First-principles data

When a vacancy of Al next to interstitial H in wurtzite AlN (P63mc) (charge -1, spin 1/2, about Cs symmetry, nucleus: Al with 4 N at 1.89 to 1.91 Å, 2.8 Å from the atom with the most spin) is calculated with r2SCAN on HSE06 geometries, the quadrupole coupling eQVzz/h of ²⁷Al is 2.44 MHz and the net spin on the atom (in its Voronoi cell) is -0.002 electrons.
We ran LAK ΔSCF on r2SCAN geometries on an O atom (bonded to 1 Si at 1.67 Å and 1 W at 1.91 Å with an angle of 103°; 2.1 Å into the amorphous SiO2 from the electrode's outer plane) in a stack of W(110)–amorphous SiO2–W(110) junction with O added at an areal density of 1.8 nm⁻² (remark: atoms' shifts narrowly missed their lab check; one small model of the interface; the stack has a lower, rebuilt form; the shift's zero is unsure by a few tenths of an eV) and found that its core-level O 1s binding-energy shift (relative to the mean line 3 to 5.5 Å from the metal in the amorphous SiO2) is -2.62 eV.
When a surface Hf atom (bonded to 6 O, and to O of the adsorbate; 1.6 Å below the adsorbate-free surface's top heavy atom) beside intact adsorbed (3-aminopropyl)triethoxysilane on hydroxylated (-111) face of monoclinic-phase HfO2 bearing 2.3 terminal and 2.3 bridging OH groups per square nanometer (surface coverage 0.76 nm⁻²) is calculated with r2SCAN ΔSCF on r2SCAN+rVV10 geometries (remark: its lab check passed, but had no case like this; partly dissociated, with a bond stretched by over 18%; a bond of the surface opens; less sure for a transition metal in a compound), the core-level Hf 4f7/2 binding-energy shift (relative to the substrate's own line) is -0.14 eV, the initial-state part of the Hf 4f7/2 shift (relative to the substrate's own line) is -0.21 eV and the final-state (screening) part of the Hf 4f7/2 shift (relative to the substrate's own line) is 0.07 eV.
We ran HSE06 on r2SCAN+rVV10 geometries on a free-standing (100) film of 6 cation layers cut from antipolar orthorhombic (Pbca) ZrO2 (indexed on a 10.1 × 5.3 × 5.1 Å cell, with 3 H2O taken up on each face per 27 Å² cell) (remark: not checked against measurements; some molecules are loosely bound and turn easily; sensitive to the arrangement of H) and found that its magnitude of the difference between its faces' vacuum levels is 0.01 eV and its change in ionisation energy from the bare film (from the bulk band edge, mean of both faces) is -1.23 eV.
We ran PBEsol on HSE06 geometries on V_Hf in Hf1 O4 Si1 (I4_1/amd) (charge -3, spin 1/2, about Cs symmetry, nucleus: Hf with 8 O at 2.08 to 2.30 Å, 4.23 Å from the atom with the most spin) (remark: this charge is never the stable one) and found that its net spin on the atom (in its Voronoi cell) is 0.000 electrons.
We ran rev-vdW-DF2 on the decomposition of surface-bound AlHF2 to surface-bound AlF2 and hydrogen adatom on W(110) and found that its Al-H distance in the transition state (breaking bond) is 2.48 Å, its magnitude of the transition state's imaginary frequency (rigid slab) is 296 cm-1, its net Bader charge on the adsorbate in the transition state is -0.44 e and its zero-point correction to the forward barrier is -0.05 eV.
We ran r2SCAN-D4//ωB97X-D3(BJ) on the gas-phase dissociative ionization e⁻ + Ge(OMe)2 → Ge(OMe)⁺ + OCH3 + 2 e⁻ (remark: not checked against measurements) and found that its thermochemical threshold energy at 0 K is 10.34 eV.
When Fe_i in zincblende BP (F-43m) is calculated with DFT (r2SCAN), the distance from the Fe atom to its nearest neighbour, B (charge +1) is 2.03 Å.
We ran DD-PBE0 on a single F-for-O substitution in an amorphous oxide with cation composition In:Ga:Zn = 3:1:2 (EF at CBM, vs. ½F2 and ½O2, original O-site coordination: 1 Ga (1.80 Å) + 2 In (2.07, 2.24 Å)) (remark: a learned potential made the glass; not checked against measurements; one site in one model; the ion has left its site, so it's more like an interstitial near a neutral vacancy) and found that its formation energy (charge -1) is -0.16 eV.
When alpha-ThSi2-type LaSi2 (I41/amd) (averaged over orientations, single crystal with fully diffuse surfaces) is calculated with PBEsol + a Boltzmann size-effect model (remark: not checked against measurements; its bulk resistivity comes from a calculation that missed its lab check), the thin-film resistivity at 295 K (5 nm thick) is 32.1 μΩ cm, the thin-film resistivity at 295 K (10 nm thick) is 26.0 μΩ cm, the thin-film resistivity at 295 K (20 nm thick) is 22.9 μΩ cm and the thin-film resistivity at 295 K (50 nm thick) is 21.1 μΩ cm.
We ran RPBE on a pseudomorphic Fe film on Au(111) (remark: the same calculation in r2SCAN+rVV10 missed its lab check on wetting) and found that its energy per atom to add monolayer 1 from the unstrained bulk metal (negative if it wets) is 1.10 eV, its energy per atom to add monolayer 2 from the unstrained bulk metal is -0.02 eV, its energy per atom to add monolayer 3 from the unstrained bulk metal is 0.44 eV, its change in surface energy from the first monolayer, against the bulk metal is 2.30 J/m², its binding energy per atom of the first monolayer against free atoms (positive if bound) is 3.17 eV and its energy per atom to bury the first monolayer under the substrate's top layer is -0.72 eV.
When an isolated neutral S–Se atom pair (different orbitals for different spins, lowest state found) is calculated with scalar-relativistic PBE0 (remark: unlike r2SCAN's), the net number of unpaired spins (0.35 Å apart) is 2.
When the decomposition of surface-bound CH3CH2C(O)CHCHCHC to surface-bound CH3CH2C(O)CHCCHC and hydrogen adatom on Ru(0001) is calculated with harmonic transition-state theory on optB88-vdW//rev-vdW-DF2 (remark: the same calculation in rev-vdW-DF2 missed its lab check on barriers), the log10 of the forward rate constant in s⁻¹ (200 °C) is 10.3, the log10 of the forward rate constant in s⁻¹ (300 °C) is 10.8, the log10 of the forward rate constant in s⁻¹ (400 °C) is 11.2 and the log10 of the backward rate constant in s⁻¹ (300 °C, per site at unit coverages) is 8.1.
We ran ωB97M-V//PBE0-D3(BJ) on the gas-phase reaction Ti(OMe)3(OtBu) → Ti(OMe)3 + OtBu (remark: not checked against measurements; unsure, as CCSD(T) disagrees) and found that its bond dissociation enthalpy at 298 K is 385.4 kJ/mol, its Gibbs energy of reaction at 298 K and 1 bar is 322 kJ/mol, its Gibbs energy of reaction at 500 K and 1 bar is 276 kJ/mol and its Gibbs energy of reaction at 700 K and 1 bar is 230 kJ/mol.
When Nb3Si (I-4) (r2SCAN structure) is calculated with r2SCAN + spin-orbit coupling, the ballistic conductance per area (across the (001) plane) is 0.177 ×10¹⁵ S/m², the ballistic conductance per area (across the (100) plane) is 0.233 ×10¹⁵ S/m², the ballistic conductance per area (across the (110) plane) is 0.230 ×10¹⁵ S/m², the ballistic conductance per area (across the (101) plane) is 0.194 ×10¹⁵ S/m² and the ballistic conductance per area (across the (111) plane) is 0.201 ×10¹⁵ S/m².
When Cl-atom loss on electron ionization of gaseous GaCl(OH)2 (products: Ga(OH)2⁺ + Cl + 2 e⁻) is calculated with B2GP-PLYP-D3(BJ)//ωB97X-D3(BJ) (remark: not checked against measurements), the thermochemical threshold energy at 0 K is 11.99 eV.